crystal  case  method  remark  result
Mo(110) (clean)  band of the antisymmetric W-F stretch of F bonded to Mo and W (mixed with the Mo-F stretch of F bonded to Mo and W; one mode per cell) at the reacting site after the step WF4* → WF3* + F* (earlier: WF6 dissociates at its bond to F, then the fragment gives F to the face), 1.1 nm² cell  r²SCAN+rVV10  not checked against measurements; the product may have lower forms  infrared intensity per cell for polarization perpendicular to the surface 0.3 km/mol
otherwise H-covered Si(110)  reaction SnH3* + H* → SnH2* + H2(g) (elimination from an adsorbed fragment; the group's H leaves with the other site's H) at two bonded surface atoms (Si-SnH3 and Si-H), 1.25 nm² cell  HSE06-D3(BJ)//r²SCAN+rVV10 with a ωB97M-V cluster correction  not checked against measurements  activation energy 2.19 eV